{"formula": "PtAuTe2", "sg": "R3m, no. 160", "case": "spin-orbit: if heavy", "xc": "the bands' velocities (r2SCAN, with PBEsol's spin-orbit correction)", "bare plasma frequency from the r2SCAN functional, after any correction for spin-orbit effects [eV]": 4.50}
{"formula": "WMoAlB2", "sg": "Cmcm, no. 63", "case": "spin-orbit: if heavy", "xc": "the bands' velocities (r2SCAN, with PBEsol's spin-orbit correction)", "bare plasma frequency from the r2SCAN functional, after any correction for spin-orbit effects [eV]": 4.79}
{"formula": "LuPd2Ag2", "sg": "Cmmm, no. 65", "case": "spin-orbit: if heavy", "xc": "the bands' velocities (r2SCAN, with PBEsol's spin-orbit correction)", "bare plasma frequency from the r2SCAN functional, after any correction for spin-orbit effects [eV]": 3.92}
{"formula": "TiW7", "sg": "P4/mmm", "xc": "the bands' velocities (r2SCAN, with PBEsol's spin-orbit correction)", "bare plasma frequency from the r2SCAN functional, after any correction for spin-orbit effects [eV]": 5.71}
{"formula": "Hf4InGaC2", "sg": "P-6m2, no. 187", "case": "spin-orbit: if heavy", "xc": "the bands' velocities (r2SCAN, with PBEsol's spin-orbit correction)", "bare plasma frequency from the r2SCAN functional, after any correction for spin-orbit effects [eV]": 4.07}
{"formula": "MgHfTiZnAl4", "sg": "Pmm2, no. 25", "case": "spin-orbit: if heavy", "xc": "the bands' velocities (r2SCAN, with PBEsol's spin-orbit correction)", "bare plasma frequency from the r2SCAN functional, after any correction for spin-orbit effects [eV]": 4.57}
{"formula": "Hf2Nb2C3", "sg": "C2/m", "xc": "the bands' velocities (r2SCAN, with PBEsol's spin-orbit correction)", "bare plasma frequency from the r2SCAN functional, after any correction for spin-orbit effects [eV]": 3.71}
{"formula": "LiPtTe", "sg": "F-43m, no. 216", "case": "spin-orbit: if heavy", "xc": "the bands' velocities (r2SCAN, with PBEsol's spin-orbit correction)", "bare plasma frequency from the r2SCAN functional, after any correction for spin-orbit effects [eV]": 5.46}
{"formula": "osmium trioxide", "sg": "Pm-3m, no. 221", "case": "spin-orbit: if heavy", "xc": "the bands' velocities (r2SCAN, with PBEsol's spin-orbit correction)", "bare plasma frequency from the r2SCAN functional, after any correction for spin-orbit effects [eV]": 6.05}
{"formula": "CoNiPtSi6", "sg": "Imm2, no. 44", "case": "spin-orbit: if heavy", "xc": "the bands' velocities (r2SCAN, with PBEsol's spin-orbit correction)", "bare plasma frequency from the r2SCAN functional, after any correction for spin-orbit effects [eV]": 4.67}
{"formula": "Hf5CuSb3", "sg": "P6_3/mcm, no. 193", "case": "spin-orbit: if heavy", "xc": "the bands' velocities (r2SCAN, with PBEsol's spin-orbit correction)", "bare plasma frequency from the r2SCAN functional, after any correction for spin-orbit effects [eV]": 2.83}
{"formula": "Y3ThN4", "sg": "Pm-3m", "case": "spin-orbit: if heavy", "xc": "the bands' velocities (r2SCAN, with PBEsol's spin-orbit correction)", "bare plasma frequency from the r2SCAN functional, after any correction for spin-orbit effects [eV]": 4.32}